Computed values

crystal & space group & method & remark & result \\
\hline
hexagonal ZrPt$_{3}$ & P6$_{3}$/mmc & r2SCAN meta-GGA & - & states at the Fermi level 0.18 per eV per atom \\
monoclinic C$_{5}$H$_{7}$N$_{3}$O$_{2}$S & P2$_{1}$/c & r2SCAN+SOC & - & valence spin splitting 0.00 meV; valence spin splitting coefficient α 0.00 eV Å; conduction spin splitting 0.00 meV; conduction spin splitting coefficient α 0.00 eV Å \\
monoclinic Rb$_{2}$AcNpTe$_{4}$ & P2/m & r2SCAN+rVV10 & - & electron density of states mass 1.2 m_e; effective density of conduction states at 300 K 3.3e+19 per cm³; distance to the next conduction band of its spin 0.04 eV; hole mass 2.0 m_e; hole density of states mass 1.9 m_e; effective density of valence states at 300 K 6.4e+19 per cm³ \\
monoclinic NiPtGa$_{2}$ & C2/m & r2SCAN meta-GGA & - & colour CIELAB (L*) 76; colour CIELAB (a*) 1; colour CIELAB (b*) 5; colour CIELAB (C*) 5 \\
monoclinic Li$_{4}$CuCo$_{5}$O$_{12}$ & C2/m & r2SCAN+U & One compound that might be among its lowest competing phases, Cu5Co19O32 (structure by analogy, space group R3m, with 56 atoms in its primitive cell), went uncalculated, so the energy above the hull may be too low & energy above hull 67 meV/atom \\
monoclinic Sc$_{4}$CSe & C2/c & r2SCAN meta-GGA & - & states at the Fermi level 0.75 per eV per atom \\
orthorhombic MgPtAl$_{2}$ & Cmcm & r2SCAN meta-GGA & - & elastic constant (C11) 165 GPa; elastic constant (C12) 65.4 GPa; elastic constant (C13) 97.9 GPa; elastic constant (C22) 177 GPa; elastic constant (C23) 66.1 GPa; elastic constant (C33) 151 GPa \\
monoclinic C$_{7}$H$_{6}$S$_{4}$ & P2$_{1}$/c & r2SCAN+rVV10 shifted to the HSE06 gap & - & calculated onset above band gap 0.06 eV; onset of direct absorption at 10 per μm 2.72 eV; direct absorption at 589 nm 0.00 per μm; efficiency of an ideal solar cell 0.5 μm thick by direct absorption 9.4 % \\
tetragonal BaMg$_{9}$Ga$_{2}$ & I4$_{1}$/amd & r2SCAN meta-GGA & - & mean Bader charge (Ba) 1.07 e; mean Bader charge (Mg) 0.76 e; mean Bader charge (Ga) -3.84 e \\
rhombohedral Zr$_{4}$MoC$_{5}$ & R$\bar{3}$m & r2SCAN meta-GGA & - & interband ε2 (3 eV) 12; interband ε2 (5 eV) 11 \\
TiAuZn6 & P4/mmm & r2SCAN meta-GGA & - & volume 15 Å³/atom \\
C14H8CuF4O5 & P-1 & r2SCAN+rVV10 shifted to the HSE06 gap & - & onset of direct absorption at 1 per μm 3.71 eV; calculated onset above band gap 0.16 eV; onset of direct absorption at 10 per μm 4.26 eV; direct absorption at 589 nm 0.00 per μm; efficiency of an ideal solar cell 0.5 μm thick by direct absorption 0.3 % \\
PdN2F3 & C2/m & r2SCAN+rVV10 & - & electron mass (along b) 1.2 m_e; electron mass (at 3° from the normal to the ab plane) 16 m_e; electron mass (at 3° from a) 39 m_e \\
rhombohedral cobalt metagermanate & R$\bar{3}$ & r2SCAN+U & - & distance to the next valence band of its spin 0.00 eV \\
trigonal Ga$_{4}$Al$_{2}$O$_{9}$ & P$\bar{3}$c1 & r2SCAN meta-GGA & - & hole mass (in the ab plane) 2.4 m_e; hole mass (along c) 2.3 m_e \\
monoclinic KEuSiSe$_{4}$ & P2$_{1}$/m & r2SCAN+rVV10 & - & formation energy -1.3 eV/atom \\
orthorhombic Ba$_{3}$GaS$_{4}$Br & Pnma & r2SCAN+rVV10 & - & mean Bader charge (Ba) 1.51 e; mean Bader charge (Ga) 1.27 e; mean Bader charge (S) -1.25 e; mean Bader charge (Br) -0.80 e \\
monoclinic HgNp(PO$_{4}$)$_{2}$ & C2/m & r2SCAN meta-GGA & - & electron density of states mass 13 m_e; effective density of conduction states at 300 K 1.1e+21 per cm³; distance to the next conduction band of its spin 0.00 eV; hole density of states mass 23 m_e; effective density of valence states at 300 K 2.8e+21 per cm³; distance to the next valence band of its spin 0.02 eV \\
rhombohedral NiPd$_{2}$Au & R$\bar{3}$m & r2SCAN meta-GGA & - & site moments (Ni) 1.17 μB; site moments (Pd) 0.22 μB \\
hexagonal Cs$_{2}$K$_{3}$CuAs$_{2}$ & P6$_{3}$/mmc & r2SCAN+rVV10 shifted to the HSE06 gap & - & calculated onset above band gap 0.61 eV; onset of direct absorption at 10 per μm 1.75 eV; direct absorption at 589 nm 22 per μm; efficiency of an ideal solar cell 0.5 μm thick by direct absorption 17.8 % \\
orthorhombic Y$_{2}$NiPt & Pmc2$_{1}$ & r2SCAN meta-GGA & - & elastic constant (C44) 32.6 GPa; elastic constant (C55) 33.6 GPa; elastic constant (C66) 41.2 GPa \\
orthorhombic ZrPt$_{2}$ & Pnma & r2SCAN meta-GGA & - & volume 17 Å³/atom \\
trigonal Pd$_{2}$TeSe$_{6}$ & P$\bar{3}$1m & r2SCAN+rVV10 & - & elastic constant (C11) 127 GPa; elastic constant (C12) 48.8 GPa; elastic constant (C13) 53.1 GPa; elastic constant (C33) 59.8 GPa; elastic constant (C44) 30.4 GPa; elastic constant (C15) 17.1 GPa \\
orthorhombic RaSiO$_{3}$ & P2$_{1}$2$_{1}$2$_{1}$ & r2SCAN meta-GGA & - & distance to the next valence band 0.00 eV \\
monoclinic LiTlCdTe$_{2}$ & C2/m & r2SCAN+rVV10 & - & electron density of states mass 0.69 m_e; effective density of conduction states at 300 K 1.4e+19 per cm³; distance to the next conduction band 0.19 eV; hole mass 0.96 m_e; hole density of states mass 1.6 m_e; effective density of valence states at 300 K 5.3e+19 per cm³ \\
cubic ScIrCuAl & F$\bar{4}$3m & r2SCAN meta-GGA & - & interband ε2 (3 eV) 12; interband ε2 (5 eV) 12 \\
rhombohedral Ni$_{3}$Au$_{2}$In$_{2}$ & R$\bar{3}$m & r2SCAN meta-GGA & - & reflectance (450 nm) 50 %; reflectance (550 nm) 44 %; reflectance (633 nm) 57 %; reflectance (650 nm) 58 % \\
monoclinic BCBF & Cm & r2SCAN meta-GGA & - & shear modulus 24.3 GPa; Young's modulus 66.0 GPa; Poisson ratio 0.36; density 4.13 g/cm³; hydrostatic bulk modulus 77.8 GPa; universal anisotropy index 3.1 \\
orthorhombic NiSn$_{4}$ & Ccce & r2SCAN meta-GGA & - & bulk modulus 60 GPa \\
BaLaZnRuO6 & I-4 & r2SCAN+SOC & - & magnetic anisotropy constant 0.13 MJ/m³; magnetic anisotropy energy 0.10 meV per magnetic atom \\
trigonal CsAc(SeO$_{4}$)$_{2}$ & P$\bar{3}$ & r2SCAN meta-GGA & - & formation energy -1.7 eV/atom \\
stannite Cu$_{2}$BeSnS$_{4}$ & - & r2SCAN meta-GGA & - & bulk over shear modulus 2.21; longitudinal sound speed 5.52 km/s; transverse sound speed 2.93 km/s; mean sound speed 3.28 km/s; Debye temperature 370 K; minimum lattice thermal conductivity 0.91 W/(m K) \\